Calculated properties

- L12 NbRu3 (Pm-3m): optB88-vdW density of states N(E) averaged over approximately E_F ± 0.4 eV 1.115 states/eV per atom
- Ba5Al6 (P-6m2), neutral Ba interstitial, 33-atom cell: DFT-PBEsol density of states N(E) averaged over approximately E_F ± 0.4 eV 0.628 states/eV per atom
- Sc3HfC2Sb2 (P3m1): DFT (LDA) density of states N(E) averaged over approximately E_F ± 0.4 eV 0.449 states/eV per atom
- Co10InRh3Ni2 (Pm): HSE12s density of states N(E) averaged over approximately E_F ± 0.4 eV 0.235 states/eV per atom, spin polarization around the Fermi energy 0.15 %, largest single-site spin moment (m_max) 2.434 Bohr magnetons
- Cu7GaSi2 (I4/mmm), lead at the gallium position, 1 in 5: vdW-DF2 density of states N(E) averaged over approximately E_F ± 0.4 eV 0.302 states/eV per atom
- HfTa2Nb3N6 (P-6m2), neutral hafnium on the tantalum site, 48-atom cell: GAM density of states N(E) averaged over approximately E_F ± 0.4 eV 0.243 states/eV per atom
- Pu2Ir3Rh3B4 (P6/mmm): DFT (LDA) density of states N(E) averaged over approximately E_F ± 0.4 eV 1.129 states/eV per atom, spin polarization around the Fermi energy 74.80 %, largest single-site spin moment (m_max) 4.792 Bohr magnetons
- Ag2IrF6 (P-31m), lead at the silver position, 25% Pb: DFT-PBEsol density of states N(E) averaged over approximately E_F ± 0.4 eV 0.708 states/eV per atom, spin polarization around the Fermi energy -22.98 %, total magnetization of the cell 0.993 Bohr magnetons, largest single-site spin moment (m_max) 0.271 Bohr magnetons
- InGa4PSb4 (R3m), neutral native gallium interstitial, 30-atom cell: DFT-r2SCAN density of states N(E) averaged over approximately E_F ± 0.4 eV 0.176 states/eV per atom
- IrAg2Zn5 (C2/m), neutral interstitial nitrogen, 32-atom cell: DFT-HSE06 density of states N(E) averaged over approximately E_F ± 0.4 eV 0.224 states/eV per atom
- CsCl-type CoSi (Pm-3m): WC density of states N(E) averaged over approximately E_F ± 0.4 eV 0.685 states/eV per atom, spin polarization around the Fermi energy -38.70 %, largest single-site spin moment (m_max) 0.521 Bohr magnetons
- In2GaTe3 (P-3m1): DFT-r2SCAN (remark: doubtful) density of states N(E) averaged over approximately E_F ± 0.4 eV 0.426 states/eV per atom
- Sr2Pt3AgSn4 (P-4m2): DFT-PBEsol density of states N(E) averaged over approximately E_F ± 0.4 eV 0.448 states/eV per atom
- LaHfRh2 (P4/mmm): HISS density of states N(E) averaged over approximately E_F ± 0.4 eV 0.626 states/eV per atom
- TiSnSe2Te2 (P2/m), neutral Sn interstitial, 24-atom cell: HSE06+D3(BJ) density of states N(E) averaged over approximately E_F ± 0.4 eV 0.235 states/eV per atom
- TiVCSi (Pmm2): vdW-DF2 density of states N(E) averaged over approximately E_F ± 0.4 eV 0.655 states/eV per atom